DFT results

Q: What does DFT-r2SCAN give for monoclinic Ta₂Se₂S [P2₁/m, monoclinic]?
A: The mean Bader atomic volume of tantalum is 14.0 Å^3, the mean Bader atomic volume of selenium is 24.2 Å^3 and the mean Bader atomic volume of sulfur is 21.1 Å^3.

Task: estimate the DFT-r2SCAN result for monoclinic La₂MnTiS₆ [P2₁/c, monoclinic].
Answer: mean Bader atomic volume of lanthanum 20.4 Å^3, mean Bader atomic volume of manganese 11.0 Å^3, mean Bader atomic volume of titanium 9.0 Å^3 and mean Bader atomic volume of sulfur 25.8 Å^3

Q: What does r2SCAN+rVV10 give for monoclinic C₁₂H₉MnO₃S [P2₁/m, monoclinic]?
A: The mean Bader atomic volume of manganese is 9.2 Å^3, the mean Bader atomic volume of hydrogen is 6.5 Å^3, the mean Bader atomic volume of carbon is 10.2 Å^3, the mean Bader atomic volume of oxygen is 19.4 Å^3 and the mean Bader atomic volume of sulfur is 24.8 Å^3.

Task: estimate the r2SCAN+rVV10 result for triclinic C₅H₁₆CrN₂O₄ [P1̄, triclinic].
Answer: mean Bader atomic volume of nitrogen 12.7 Å^3, mean Bader atomic volume of hydrogen 4.7 Å^3, mean Bader atomic volume of chromium 7.4 Å^3, mean Bader atomic volume of carbon 8.0 Å^3 and mean Bader atomic volume of oxygen 17.4 Å^3